second transition state for Si–O bond cleavage in Si(OSiH$_{3}$)(OH)$_{2}$-OSiH$_{3}$ (SiO$_{2}$ cluster model) by H$_{3}$PO$_{4}$ in aqueous solution, 2 further explicit waters, etchant at 1 mol/L, associative path; at this point: H transfer; B3LYP-D4/C-PCM; Si-O distance (bond to the leaving group): 1.826 Å; magnitude of the imaginary frequency: 537 cm-1
third intermediate in the aqueous cleavage of the Si-O bond of Si-OH at a corner of the cage Si4O6, whose other corners bear H (a cluster model of SiO2) by acid hydrolysis with H3O⁺, 3 further explicit waters, etchant at 1 mol/L, associative path; at this point: adduct; B3LYP-D4/C-PCM; Si-O distance (bond to the leaving group): 1.934 Å
second transition state in the aqueous cleavage of the Si-O bond of SiH(CH3)2-OSiH3 (a cluster model of a silylated oxide or low-k film) by water (helped by H3PO4), 3 further explicit waters, etchant at 1 mol/L, associative path; at this point: Si-O breaks and H transfer; B3LYP-D4/C-PCM; Si-O distance (bond to the leaving group): 2.306 Å; magnitude of the imaginary frequency: 296 cm-1
second transition state in the aqueous cleavage of the Si-O bond of Si-OH at a corner of the cube Si8O12, whose other corners bear H (a cluster model of SiO2) by OH⁻, 3 further explicit waters, etchant at 1 mol/L, associative path; at this point: Si-O breaks and H transfer; B3LYP-D4/C-PCM; Si-O distance (bond to the leaving group): 2.450 Å; magnitude of the imaginary frequency: 189 cm-1
the gas-phase protolysis SiI3OCH3 + HI → SiI4 + CH3OH; ωB97X-D3(BJ); Si-O distance (reacting bond in the first reactant): 1.62 Å; Si-O Mayer bond order (reacting bond in the first reactant): 1.32; Hirshfeld charge on the Si in the first reactant: 0.27 e; H-I distance (reacting bond in the second reactant): 1.61 Å; H-I Mayer bond order (reacting bond in the second reactant): 0.99
the second transition state in the aqueous cleavage of the Si-O bond of Si(OH)3-OSO2OH (a cluster model of SiO2 in sulfuric acid) by water (helped by NH3), 3 further explicit waters, etchant at 1 mol/L, associative path; at this point: Si-O breaks; B3LYP-D4/C-PCM; Si-O distance (bond to the leaving group): 2.340 Å; magnitude of the imaginary frequency: 155 cm-1
third intermediate in the aqueous cleavage of the Si-O bond of Si(OH)3-OSi(CH3)3 (a cluster model of a silylated oxide or low-k film) by HF with H3O⁺, 3 further explicit waters, etchant at 1 mol/L, its parts already together, associative path; at this point: adduct; B3LYP-D4/C-PCM; Si-O distance (bond to the leaving group): 1.871 Å; Si-F distance (new bond): 1.700 Å; angle between the new bond and the bond to the leaving group: 178 degrees
intermediate (INT) along the aqueous-phase pathway for Si–O bond breaking by the HF$_{2}$⁻ anion in the Si(OH)$_{2}$F-OSiH$_{3}$ cluster model of SiO$_{2}$, 1 further explicit water, etchant at 1 mol/L, associative path; at this point: adduct; B3LYP-D4/C-PCM; Si-O distance (bond to the leaving group): 1.666 Å
third transition state along the aqueous fluorine anion (F⁻) etching pathway of SiO$_{2}$, modeled as Si-O bond cleavage in the Si(OH)F$_{2}$-OSiH$_{3}$ cluster, 4 further explicit waters, etchant at 1 mol/L, associative path; at this point: 2 H transfers; B3LYP-D4/C-PCM; Si-O distance (bond to the leaving group): 1.793 Å; magnitude of the imaginary frequency: 756 cm-1
first transition state in the aqueous acid hydrolysis of the Si-O bond of Si(OH)F$_{2}$-OSiH$_{3}$ (a cluster model of SiO$_{2}$) with H$_{3}$O⁺, 1 further explicit water, etchant at 1 mol/L, associative path; at this point: Si-O forms; B3LYP-D4/C-PCM; Si-O distance (bond to the leaving group): 1.605 Å; magnitude of the imaginary frequency: 141 cm-1; Si-O distance (forming bond): 2.250 Å; angle between the forming bond and the bond to the leaving group: 82 degrees
fourth transition state in the aqueous cleavage of the Si-O bond of SiF3-OAl(OH)2(H2O) (a cluster model of a silicate of Al) by HF with H3O⁺, 3 further explicit waters, etchant at 1 mol/L, its parts already together, associative path; at this point: 2 H transfers; B3LYP-D4/C-PCM; Si-O distance (bond to the leaving group): 1.814 Å; magnitude of the imaginary frequency: 418 cm-1
the second transition state in the aqueous cleavage of the Si-O bond of Si(OH)F2-OSi(OH)3 (a cluster model of SiO2) by HO2⁻ (keeping its O-O bond), 3 further explicit waters, etchant at 1 mol/L, associative path; at this point: Si-O forms; B3LYP-D4/C-PCM; Si-O distance (bond to the leaving group): 1.726 Å; magnitude of the imaginary frequency: 71 cm-1; Si-O distance (forming bond): 2.254 Å; angle between the forming bond and the bond to the leaving group: 85 degrees
second TS in the Si-O bond-breaking reaction of the SiO$_{2}$ model cluster Si(OH)F$_{2}$-OSiH$_{3}$ with OH⁻(aq), 1 further explicit water, etchant at 1 mol/L, associative path; at this point: Si-O breaks and H transfer; B3LYP-D4/C-PCM; Si-O distance (bond to the leaving group): 2.516 Å; magnitude of the imaginary frequency: 155 cm-1
second transition state in the aqueous cleavage of the Si-O bond of SiF3-OZr(OH)3 (a cluster model of a silicate of Zr) by water, 3 further explicit waters, in pure water, associative path; at this point: 2 H transfers; B3LYP-D4/C-PCM; Si-O distance (bond to the leaving group): 1.650 Å; magnitude of the imaginary frequency: 310 cm-1
the fifth transition state in the aqueous cleavage of the Si-O bond of SiF3-OAl(OH)3⁻ (a cluster model of a silicate of Al) by HF, 3 further explicit waters, etchant at 1 mol/L, associative path; at this point: Si-O breaks; B3LYP-D4/C-PCM; Si-O distance (bond to the leaving group): 2.896 Å; magnitude of the imaginary frequency: 89 cm-1
second intermediate in the aqueous cleavage of the Si-O bond of Si(OH)3-OH by water, 6 further explicit waters, in pure water, associative path; at this point: adduct; B3LYP-D4/C-PCM; Si-O distance (bond to the leaving group): 2.065 Å
second transition state in the aqueous cleavage of the Si-O bond of Si(OSiH3)(OH)F-OSiH3 (a cluster model of SiO2) by HO2⁻ (keeping its O-O bond), 3 further explicit waters, etchant at 1 mol/L, associative path; at this point: Si-O breaks; B3LYP-D4/C-PCM; Si-O distance (bond to the leaving group): 2.479 Å; magnitude of the imaginary frequency: 105 cm-1
fifth intermediate in the aqueous cleavage of the Si-O bond of Si(NH2)2(OH)-OSiH3 (a cluster model of silicon oxynitride) by water (helped by NH3), 3 further explicit waters, etchant at 1 mol/L, associative path; at this point: adduct; B3LYP-D4/C-PCM; Si-O distance (bond to the leaving group): 1.748 Å
third transition state in the aqueous cleavage of the Si-O bond of Si(C6H5)(OH)2-OSiH3 (a cluster model of a low-k film or a silane's monolayer) by HF with H3O⁺, 3 further explicit waters, etchant at 1 mol/L, its parts already together, associative path; at this point: H transfer; B3LYP-D4/C-PCM; Si-O distance (bond to the leaving group): 1.968 Å; magnitude of the imaginary frequency: 430 cm-1
second transition state in the aqueous cleavage of the Si-O bond of SiF3-OPO(OH)2 (a cluster model of phosphosilicate glass) by H3PO4, 3 further explicit waters, etchant at 1 mol/L, associative path; at this point: Si-O breaks and 2 H transfers; B3LYP-D4/C-PCM; Si-O distance (bond to the leaving group): 2.287 Å; magnitude of the imaginary frequency: 176 cm-1
first transition state in the aqueous cleavage of the Si-O bond of Si(OH)2F-OH by acid hydrolysis with H3O⁺, 3 further explicit waters, etchant at 1 mol/L, associative path; at this point: Si-O forms; B3LYP-D4/C-PCM; Si-O distance (bond to the leaving group): 1.650 Å; magnitude of the imaginary frequency: 141 cm-1; Si-O distance (forming bond): 2.275 Å; angle between the forming bond and the bond to the leaving group: 80 degrees
first transition state in the aqueous cleavage of the Si-O bond of Si(CF3)(OH)2-OSiH3 (a cluster model of a low-k film or a silane's monolayer) by water, 3 further explicit waters, in pure water, associative path; at this point: Si-O forms; B3LYP-D4/C-PCM; Si-O distance (bond to the leaving group): 1.631 Å; magnitude of the imaginary frequency: 119 cm-1; Si-O distance (forming bond): 2.339 Å; angle between the forming bond and the bond to the leaving group: 82 degrees
third intermediate in the aqueous cleavage of the Si-O bond of SiF3-OSiH3 (a cluster model of SiO2) by H2O2 (keeping its O-O bond), 3 further explicit waters, etchant at 1 mol/L, associative path; at this point: adduct; B3LYP-D4/C-PCM; Si-O distance (bond to the leaving group): 1.869 Å
first intermediate in the aqueous cleavage of the Si-O bond of Si(OH)3-OSi(NH2)3 (a cluster model of silicon oxynitride) by water, 3 further explicit waters, in pure water, associative path; at this point: adduct; B3LYP-D4/C-PCM; Si-O distance (bond to the leaving group): 1.646 Å
post-reactive complex for Si(OCH$_{3}$)$_{3}$(CH$_{2}$CH$_{2}$CH$_{3}$) + SiCl(OSiH$_{3}$)$_{3}$ → SiCl(OCH$_{3}$)$_{2}$(CH$_{2}$CH$_{2}$CH$_{3}$) + Si(OCH$_{3}$)(OSiH$_{3}$)$_{3}$ (gas phase), singlet; second reactant: a molecular model of a chloride; surface modeled: silica; ωB97X-D3(BJ); Si-O distance (bond that the reaction forms): 1.63 Å; Si-O Mayer bond order (bond that the reaction forms): 1.19
third intermediate in the aqueous cleavage of the Si-O bond of Si(OH)F2-OSi(OH)3 (a cluster model of SiO2) by F⁻ with NH4⁺, 3 further explicit waters, etchant at 1 mol/L, its parts already together, associative path; at this point: adduct; B3LYP-D4/C-PCM; Si-O distance (bond to the leaving group): 2.011 Å
second transition state in the aqueous cleavage of the Si-O bond of Si-OH at a bridgehead of the cage Si(OSiH2O)3SiH (a cluster model of SiO2) by water (helped by H3PO4), 3 further explicit waters, etchant at 1 mol/L, associative path; at this point: Si-O breaks and 2 H transfers; B3LYP-D4/C-PCM; Si-O distance (bond to the leaving group): 1.802 Å; magnitude of the imaginary frequency: 427 cm-1
the second intermediate in the aqueous cleavage of the Si-O bond of Si(OH)2F-OSi(OH)3 (a cluster model of SiO2) by water (helped by HF), 3 further explicit waters, etchant at 1 mol/L, associative path; at this point: adduct; B3LYP-D4/C-PCM; Si-O distance (bond to the leaving group): 1.893 Å
entrance-channel complex of the gas-phase Si(CH$_{3}$)$_{2}$(OCH$_{3}$)$_{2}$ + Al(CH$_{3}$)$_{3}$ → Si(CH$_{3}$)$_{3}$(OCH$_{3}$) + Al(CH$_{3}$O)(CH$_{3}$)$_{2}$ exchange reaction, spin multiplicity 1; ωB97X-D3(BJ); Si-O distance (bond that the reaction breaks): 1.71 Å; Si-O Mayer bond order (bond that the reaction breaks): 0.89; Al-C distance (bond that the reaction breaks): 1.98 Å; Al-C Mayer bond order (bond that the reaction breaks): 1.03; Si-C distance (bond that the reaction forms): 3.65 Å; Si-C Mayer bond order (bond that the reaction forms): 0.02
fourth transition state in the aqueous cleavage of the Si-O bond of SiF3-OSiH3 (a cluster model of SiO2) by water (helped by acetic acid), 3 further explicit waters, etchant at 1 mol/L, associative path; at this point: Si-O breaks; B3LYP-D4/C-PCM; Si-O distance (bond to the leaving group): 3.024 Å; magnitude of the imaginary frequency: 53 cm-1
first transition state in the aqueous cleavage of the Si-O bond of Si(CH3)(OH)2-OSiH3 (a cluster model of a low-k organosilicate) by acetic acid, 3 further explicit waters, etchant at 1 mol/L, associative path; at this point: Si-O forms and H transfer; B3LYP-D4/C-PCM; Si-O distance (bond to the leaving group): 1.865 Å; magnitude of the imaginary frequency: 440 cm-1; Si-O distance (forming bond): 1.908 Å; angle between the forming bond and the bond to the leaving group: 173 degrees
the third intermediate in the aqueous cleavage of the Si-O bond of SiF3-OSi(OH)3 (a cluster model of SiO2) by acid hydrolysis with H3O⁺, 4 further explicit waters, etchant at 1 mol/L, associative path; at this point: adduct; B3LYP-D4/C-PCM; Si-O distance (bond to the leaving group): 2.053 Å